DFT results

With DFT-HSE06, we obtain for NaLaO₂ in C2/m a calculated E_gap of 5.0 eV. Calculations on GaCrO₃ in R3c with r2SCAN+U yield a ρ of 5.79 g/cm³ and an energy above the convex hull of competing phases of 17 meV atom⁻¹. Calculations on TmYbPt₆B₂ in P4mm with DFT-PBE (remark: 4f moments left out) yield a largest atom-resolved magnetic moment of 0.24 Bohr magnetons, a J_s of 0.02 T, an abs(P(E_F)) of 53 % and an energy advantage of parallel spin alignment over the best alternative arrangement of 0.0 meV per magnetic atom. Calculations on BaSrP₂Se₆ in P2₁ (gap: HSE06, wavelength: 589, thickness: 500) with r2SCAN+rVV10 yield a calculated Kane parameter E_p for the transition across the lowest direct bandgap of 0.26 eV.